Calculated properties

Crystal	Functional	Remark	log10(k_f/s⁻¹) at 200 °C, per site at unit coverages	log10(k_f/s⁻¹) at 300 °C, per site at unit coverages	log10(k_f/s⁻¹) at 400 °C, per site at unit coverages	log10(k_rev/s⁻¹) at 300 °C, per site at unit coverages
surface reaction CCCCHO(ads) + O(ads) → CCCCO(ads) + OH(ads) on Ru(10-11)	harmonic transition-state theory on optB88-vdW//rev-vdW-DF2	the same calculation in rev-vdW-DF2 missed its lab check on barriers	-6.4	-2.8	-0.3	2.8